DFT (r2SCAN) predicts that vacancy-mediated Sc diffusion in niobium trialuminide (I4/mmm) (on the Al sublattice, in a pair with one Al vacancy) has a Bader charge of Sc (in the lowest state) of 1.28 e, a magnetic moment of Sc (in the lowest state) of 0 μB, a relaxation volume (in the lowest state) of 5.4 Å³, a shortest Sc-Nb distance (in the lowest state) of 2.80 Å and a shortest Sc-Al distance (in the lowest state) of 2.89 Å.
DFT (r2SCAN) gives Sc migration by the vacancy mechanism in TiSi2 (Fddd) (on Ti's site, paired with a vacancy of Ti, axes a < b < c) a Bader charge of Sc (at the transition state) of 1.38 e, a magnetic moment of Sc (at the transition state) of 0 μB, a relaxation volume (at the transition state) of 12.2 Å³, a shortest Sc-Si distance (at the transition state) of 2.60 Å and a shortest Sc-Ti distance (at the transition state) of 3.18 Å.
DFT (r2SCAN) gives the complex formed by a S substitutional on O and a Sc substitutional on Hf in monoclinic hafnium dioxide (P2_1/c) (charge +3, on the O site with 3 Hf at 2.04 to 2.14 Å, atom: Sc with 6 O at 2.02 to 2.39 Å and 1 S at 2.48 Å, part of the defect) a Bader charge of Sc (ground state) of 2.03 e.
DFT (r2SCAN) gives Sc on Mg's site next to a vacancy of O in MgO (Fm-3m) (charge +1, atom: Sc with 5 O at 2.10 Å, part of the defect) a Bader charge of Sc (ground state) of 0.73 e.
DFT (r2SCAN) predicts that a Sc substitutional on Mo in dimolybdenum nitride (I4_1/amd) has a Bader charge of Sc of 1.55 e, a magnetic moment of Sc of 0 μB, a relaxation volume of 3.4 Å³ and a shortest Sc-N distance of 2.11 Å.
r²SCAN+rVV10 gives Sc adatom on free-standing single-layer hexagonal BN with an SW defect (at the site where it settles coming from above) a Bader charge of Sc of 1.83 e, a Hirshfeld moment of Sc of 0.18 μB, a net spin moment of 1 μB, a shortest Sc-N distance of 1.98 Å and a shortest Sc-B distance of 2.45 Å.